| Formula | Symmetry | Case | Method | Remark | Result |
|---|---|---|---|---|---|
| PdSrH2 | R-3m, #166 | - | GGA-PBEsol | - | electron effective mass m* 0.23 m_e |
| Al2GaInP4 | Amm2, #38 | - | LDA | - | calculated electronic band gap 1.21 eV |
| Zn3STe2 | P63mc, #186 | - | GGA-PBEsol | - | elastic stiffness coefficient c13 32.57 GPa; elastic stiffness coefficient c33 112.1 GPa; elastic stiffness coefficient c44 20.91 GPa; νH 0.304; longitudinal sound velocity vl (polycrystalline) 4.080 km/s; polycrystalline transverse sound velocity 2.164 km/s |
| VRuTaN3 | P3, #143 | - | SCAN+rVV10 | - | near-Fermi-level density of states (DOS, window half-width ≈ 0.4 eV) 0.515 states/eV per atom |
| MoNiO3 | R-3, #148 | biaxially strained by -1% in the (0001) plane | HSE | - | mean atomic volume 10.1 A^3/atom |
| NbMo5Pt2 | P-4m2 | - | r²SCAN | - | a-axis length 5.011 Å; cell length c 5.027 Å; mass density 12.67 g cm⁻³; mean NN distance 2.575 Å |
| Bi2CaBaLi2 | P-3m1, #164 | - | PET-OMat-S (machine-learned potential) | - | formation enthalpy -0.81 eV per atom |
| CrRe3Fe2Al2 | Fmmm | - | r²SCAN | - | calculated electronic band gap 0.00 eV |
| ZnLa2Mg | Fm-3m, #225 | - | GGA-PBEsol | - | bulk modulus B0 43 GPa |
| PbHf3O8 | Immm, #71 | biaxially strained by -1% in the (001) plane | HSE12 | - | calculated min. direct gap 3.620 eV |
| Zn3MgS2Se2 | Fmm2, #42 | - | GGA-PBEsol | - | lowest ω_opt(Γ) (< 0 if imaginary) 77.11 cm^-1; average κL at 300 K 11.38 W m-1 K-1; Tr(κL)/3 at 300 K with zero isotopic mass variance 11.84 W m-1 K-1 |
| MoBi2O6 | I-42m, #121 | - | vdW-DF-cx | doubtful: it includes the strain energy of another functional's geometry | formation enthalpy -1.73 eV per atom |
| SnSi5 | P3m1, #156 | biaxially strained by +1.5% in the (0001) plane | HSE | - | calculated electronic band gap 0.74 eV |
| ScSb2O4Cl | P4/mmm, #123 | - | GGA-PBEsol | - | calculated min. direct gap 1.381 eV |
| Ir3Mg | Imm2, #44 | under 6 GPa pressure | LDA | - | calculated electronic band gap 0.00 eV |
| CdCuCsSe2 | Cmme, #67 | - | PET-OMat-S (machine-learned potential) | - | polycrystalline shear modulus in the Voigt-Reuss-Hill approximation 6.15 GPa; VRH Young's modulus 16.35 GPa; νH 0.329; longitudinal sound velocity vl (polycrystalline) 2.205 km/s; polycrystalline transverse sound velocity 1.114 km/s; Debye temperature derived from elastic moduli 118.0 K |